Crystal	Space group	Theory	Result
Ni6CrNb	Pmm2, No. 25	r²SCAN	resistivity times mean free path along worst axis 34.3 ×10⁻¹⁶ Ω m²
SnPd7Sb2	I4/mmm, No. 139	r²SCAN	electrons per atom (filled shells, Pd 4d) 9.4; band centre from the Fermi level (filled shells, Pd 4d) -3.30 eV; electrons per atom (filled shells, Sn 5s) 1.4; band centre from the Fermi level (filled shells, Sn 5s) -8.06 eV; electrons per atom (filled shells, Sn 5p) 2.5; band centre from the Fermi level (filled shells, Sn 5p) -4.34 eV